Relaxed structures from a DFT study of CoCl adsorbed on Co/Si-terminated CoSi(100) precovered with 13.7 Si per nm²

They can include metastable forms and reference structures, such as a clean host or a free molecule. Learned potentials proposed many of the starting structures, and made any amorphous part.

A slab (ClCo49Si64), relaxed in rev-vdW-DF2 with the first 48 atoms held:
114
Lattice="12.4992 0 0 -3.1248 9.3744 0 0 0 25" pbc="T T F"
Co 0 2.219 6
Co 6.25 2.219 6
Co 3.125 5.344 6
Co 9.374 5.344 6
Co 0 8.469 6
Co 6.25 8.469 6
Si 0.983 0 6.055
Si 7.232 0 6.055
Si 4.107 3.125 6.055
Si 10.357 3.125 6.055
Si 0.983 6.25 6.055
Si 7.232 6.25 6.055
Si 4.687 0.58 6.874
Si 10.937 0.58 6.874
Co 2.468 1.562 6.929
Co 8.718 1.562 6.929
Si 1.562 3.704 6.874
Si 7.812 3.704 6.874
Co -0.657 4.687 6.929
Co 5.593 4.687 6.929
Si -1.562 6.829 6.874
Si 4.687 6.829 6.874
Co 2.468 7.812 6.929
Co 8.718 7.812 6.929
Co 4.687 2.468 8.21
Co 10.937 2.468 8.21
Co 1.562 5.593 8.21
Co 7.812 5.593 8.21
Co -1.562 8.718 8.21
Co 4.687 8.718 8.21
Si 0.58 1.562 8.264
Si 6.829 1.562 8.264
Si 3.704 4.687 8.264
Si 9.954 4.687 8.264
Si 0.58 7.812 8.264
Si 6.829 7.812 8.264
Co 5.344 0 9.139
Co 11.594 0 9.139
Si 3.125 0.983 9.084
Si 9.374 0.983 9.084
Co 2.219 3.125 9.139
Co 8.469 3.125 9.139
Si 0 4.107 9.084
Si 6.25 4.107 9.084
Co -0.906 6.25 9.139
Co 5.344 6.25 9.139
Si 3.125 7.232 9.084
Si 9.374 7.232 9.084
Co -0.002 2.21 10.42
Co 6.271 2.213 10.419
Co 3.139 5.34 10.42
Co 9.363 5.341 10.441
Si 0.99 6.255 10.45
Co -0.003 8.456 10.43
Co 6.247 8.466 10.433
Si 0.983 0.006 10.494
Si 7.241 0.01 10.512
Si 4.121 3.137 10.475
Si 10.354 3.119 10.48
Si 7.226 6.249 10.48
Si 4.7 0.572 11.27
Si 10.934 0.594 11.288
Si 1.579 3.674 11.268
Si 7.805 3.68 11.317
Co -0.654 4.687 11.331
Co 5.617 4.697 11.348
Si -1.549 6.849 11.3
Si 4.681 6.849 11.293
Co 2.504 7.794 11.332
Co 8.741 7.813 11.319
Co 2.448 1.55 11.36
Co 8.712 1.574 11.406
Co 4.715 2.46 12.574
Co 1.563 5.522 12.563
Co 10.947 2.488 12.662
Si 9.971 4.719 12.664
Co 7.806 5.519 12.686
Si 0.612 7.756 12.714
Si 6.837 7.78 12.711
Co -1.536 8.725 12.739
Co 4.713 8.742 12.735
Si 0.591 1.583 12.824
Si 6.83 1.559 12.82
Si 3.729 4.668 12.759
Si 3.236 0.921 13.449
Si 0.061 4.013 13.468
Co 5.306 6.27 13.497
Si 3.102 7.081 13.545
Si 9.318 7.155 13.456
Co 2.2 9.233 13.46
Co 8.458 9.285 13.477
Si 9.456 0.922 13.559
Co 2.264 3.091 13.598
Si 6.145 4.051 13.576
Co -0.919 6.278 13.584
Co 8.455 3.123 13.762
Si 10.574 3.321 14.842
Si 1.791 5.238 14.873
Si 8.246 5.179 14.959
Si -0.961 8.139 15.038
Si 5.352 7.821 15.13
Si 0.368 0.346 15.292
Si 3.456 9.258 15.313
Si 7.347 9.14 15.542
Si 7.276 2.135 15.551
Si 3.325 2.28 15.593
Co -0.246 4.543 15.615
Si 10.445 5.944 15.588
Si 1.051 9.352 15.581
Si 1.055 2.685 15.747
Si 6.037 5.643 15.798
Si 5.359 3.434 15.86
Si 9.477 1.812 16.219
Cl -1.351 5.487 17.641

A slab (ClCo49Si64), relaxed in rev-vdW-DF2 with the first 48 atoms held:
114
Lattice="12.4992 0 0 -3.1248 9.3744 0 0 0 25" pbc="T T F"
Co 0 2.219 6
Co 6.25 2.219 6
Co 3.125 5.344 6
Co 9.374 5.344 6
Co 0 8.469 6
Co 6.25 8.469 6
Si 0.983 0 6.055
Si 7.232 0 6.055
Si 4.107 3.125 6.055
Si 10.357 3.125 6.055
Si 0.983 6.25 6.055
Si 7.232 6.25 6.055
Si 4.687 0.58 6.874
Si 10.937 0.58 6.874
Co 2.468 1.562 6.929
Co 8.718 1.562 6.929
Si 1.562 3.704 6.874
Si 7.812 3.704 6.874
Co -0.657 4.687 6.929
Co 5.593 4.687 6.929
Si -1.562 6.829 6.874
Si 4.687 6.829 6.874
Co 2.468 7.812 6.929
Co 8.718 7.812 6.929
Co 4.687 2.468 8.21
Co 10.937 2.468 8.21
Co 1.562 5.593 8.21
Co 7.812 5.593 8.21
Co -1.562 8.718 8.21
Co 4.687 8.718 8.21
Si 0.58 1.562 8.264
Si 6.829 1.562 8.264
Si 3.704 4.687 8.264
Si 9.954 4.687 8.264
Si 0.58 7.812 8.264
Si 6.829 7.812 8.264
Co 5.344 0 9.139
Co 11.594 0 9.139
Si 3.125 0.983 9.084
Si 9.374 0.983 9.084
Co 2.219 3.125 9.139
Co 8.469 3.125 9.139
Si 0 4.107 9.084
Si 6.25 4.107 9.084
Co -0.906 6.25 9.139
Co 5.344 6.25 9.139
Si 3.125 7.232 9.084
Si 9.374 7.232 9.084
Co 0.01 2.226 10.408
Co 6.262 2.214 10.405
Co 3.102 5.331 10.433
Co 9.378 5.335 10.438
Co -0.001 8.465 10.442
Co 6.251 8.453 10.417
Si 0.992 0.02 10.512
Si 7.236 0.013 10.49
Si 4.116 3.12 10.467
Si 10.36 3.14 10.479
Si 0.972 6.249 10.501
Si 7.243 6.232 10.467
Si 4.698 0.58 11.273
Si 10.935 0.588 11.256
Si 1.539 3.708 11.306
Si 7.811 3.663 11.305
Co 5.63 4.69 11.328
Si 4.677 6.837 11.279
Si -1.565 6.858 11.301
Co 2.486 7.791 11.345
Co 8.758 7.802 11.295
Co 2.436 1.597 11.384
Co 8.692 1.567 11.371
Co -0.646 4.707 11.359
Co 4.71 2.465 12.583
Co 10.949 2.465 12.575
Si 3.753 4.618 12.618
Co 1.539 5.509 12.731
Co 7.804 5.468 12.658
Si 6.877 7.741 12.66
Co 4.73 8.72 12.667
Co -1.528 8.778 12.744
Si 0.58 1.622 12.843
Si 9.972 4.623 12.772
Si 0.609 7.763 12.785
Si 6.845 1.562 12.867
Co 8.47 9.276 13.404
Si 3.229 0.94 13.459
Si 9.488 0.913 13.467
Co -0.988 6.284 13.507
Co 5.333 6.251 13.481
Si 9.313 7.128 13.453
Si 3.11 7.215 13.527
Co 2.198 9.303 13.463
Si 6.171 4.017 13.594
Si -0.076 4.06 13.605
Co 2.265 3.122 13.766
Co 8.451 3.063 13.753
Si 2.606 5.123 14.77
Si 5.581 8.052 14.881
Si 8.264 5.23 14.951
Si 0.489 0.101 15.149
Si -0.89 7.874 15.166
Si 3.383 9.066 15.46
Si 7.45 9.33 15.549
Si 7.374 1.952 15.648
Si 10.575 5.761 15.618
Co 3.908 6.734 15.597
Si 1.031 9.296 15.555
Si 3.422 2.228 15.666
Si 9.678 2.189 15.656
Si 1.119 2.339 15.746
Si 5.919 5.588 15.737
Si -0.907 3.613 15.834
Si 5.502 3.324 15.923
Cl 2.057 5.845 16.818

A slab (ClCo49Si64), relaxed in rev-vdW-DF2 with the first 48 atoms held:
114
Lattice="12.4992 0 0 -3.1248 9.3744 0 0 0 25" pbc="T T F"
Co 0 2.219 6
Co 6.25 2.219 6
Co 3.125 5.344 6
Co 9.374 5.344 6
Co 0 8.469 6
Co 6.25 8.469 6
Si 0.983 0 6.055
Si 7.232 0 6.055
Si 4.107 3.125 6.055
Si 10.357 3.125 6.055
Si 0.983 6.25 6.055
Si 7.232 6.25 6.055
Si 4.687 0.58 6.874
Si 10.937 0.58 6.874
Co 2.468 1.562 6.929
Co 8.718 1.562 6.929
Si 1.562 3.704 6.874
Si 7.812 3.704 6.874
Co -0.657 4.687 6.929
Co 5.593 4.687 6.929
Si -1.562 6.829 6.874
Si 4.687 6.829 6.874
Co 2.468 7.812 6.929
Co 8.718 7.812 6.929
Co 4.687 2.468 8.21
Co 10.937 2.468 8.21
Co 1.562 5.593 8.21
Co 7.812 5.593 8.21
Co -1.562 8.718 8.21
Co 4.687 8.718 8.21
Si 0.58 1.562 8.264
Si 6.829 1.562 8.264
Si 3.704 4.687 8.264
Si 9.954 4.687 8.264
Si 0.58 7.812 8.264
Si 6.829 7.812 8.264
Co 5.344 0 9.139
Co 11.594 0 9.139
Si 3.125 0.983 9.084
Si 9.374 0.983 9.084
Co 2.219 3.125 9.139
Co 8.469 3.125 9.139
Si 0 4.107 9.084
Si 6.25 4.107 9.084
Co -0.906 6.25 9.139
Co 5.344 6.25 9.139
Si 3.125 7.232 9.084
Si 9.374 7.232 9.084
Co 0.011 2.226 10.406
Co 6.263 2.218 10.405
Co 3.111 5.332 10.433
Co 9.377 5.334 10.439
Co -0.002 8.463 10.438
Co 6.249 8.452 10.421
Si 0.99 0.018 10.508
Si 7.236 0.014 10.494
Si 4.117 3.125 10.469
Si 10.362 3.139 10.479
Si 0.976 6.247 10.495
Si 7.24 6.231 10.47
Si 4.696 0.584 11.263
Si 10.937 0.587 11.257
Si 1.548 3.704 11.302
Si 7.81 3.668 11.305
Co 5.616 4.699 11.346
Si 4.672 6.841 11.284
Si -1.567 6.857 11.299
Co 2.491 7.791 11.334
Co 8.754 7.801 11.3
Co 2.442 1.592 11.375
Co 8.691 1.569 11.373
Co -0.644 4.708 11.358
Co 4.712 2.464 12.584
Co 10.955 2.463 12.575
Si 3.738 4.626 12.649
Co 1.543 5.512 12.708
Co 7.805 5.472 12.66
Si 6.873 7.741 12.663
Co 4.729 8.726 12.681
Co -1.529 8.777 12.736
Si 0.587 1.618 12.839
Si 9.979 4.627 12.766
Si 0.607 7.761 12.763
Si 6.849 1.57 12.875
Co 2.198 9.3 13.434
Co 8.475 9.277 13.41
Si 3.232 0.929 13.453
Si 9.495 0.916 13.468
Co -0.981 6.286 13.505
Co 5.308 6.268 13.511
Si 9.318 7.131 13.457
Si 3.101 7.207 13.531
Si 6.184 4.008 13.59
Si -0.059 4.058 13.594
Co 2.276 3.11 13.725
Co 8.469 3.071 13.752
Si 2.608 5.142 14.816
Si 8.3 5.233 14.948
Si 5.6 8.065 14.905
Si -0.872 7.897 15.149
Si 0.497 0.121 15.157
Si 3.43 9.136 15.343
Si 3.446 2.234 15.636
Si 9.72 2.219 15.642
Si -1.905 5.789 15.629
Si 1.061 9.303 15.562
Si 7.467 9.352 15.566
Si 7.419 2.001 15.677
Si 1.148 2.369 15.734
Si 5.947 5.587 15.677
Co 3.917 6.751 15.678
Si -0.87 3.651 15.834
Si 5.517 3.339 15.942
Cl 3.346 7.117 17.744
